WSSe (space group #160), atomically thin sheet, thickness of 3 layers by PBE+rVV10L (remark: doubtful) => ionization energy 3.86 eV
Sn₂CGe (space group #160), In(Sn) (3-fold site), sublattice concentration 1/14 by PET-OMAD-S (machine-learned potential) => substitutional energy -0.14 eV
Ru (ruthenium), film, in (0001) orientation,, about 11 Å thick, with platinum in place of the outermost ruthenium by PBE => average nearest-neighbor distance 2.651 angstrom, thickness d from the bottommost to the topmost atom 8.742 angstrom, nearest-neighbor distance between a substituted site and the rest of the film 2.778 angstrom
Pd₂GeSi(100) slab (space group #31), 6.9 Å thick film by PBEsol => surface energy per unit area 1.43 J/m2
TiNiSi (space group F-43m) by SevenNet-l3i5 (machine-learned potential) => formation energy from the elements -0.79 eV atom⁻¹
LiRuGa₂, film, in (110) orientation,, about 11 Å thick, with indium in place of the outermost gallium by PBE => work function Φ 4.16 eV
1T-SnSe2 (space group P-3m1), sheet, 4 layers by HSE06@PBE => calculated E_g^dir 1.449 eV; vs observed: bulk SnSe2 (CdI2 type, P-3m1): smallest direct gap 1.97 eV (single crystal, 77 K, allowed direct transitions, optical absorption edge)
ZnZrO₃ (zinc zirconate) (space group #161), (112̄0)-oriented surface, 10.6 Å thick film by rigid-ion Morse (force field) => surface energy per unit area 2.18 J/m2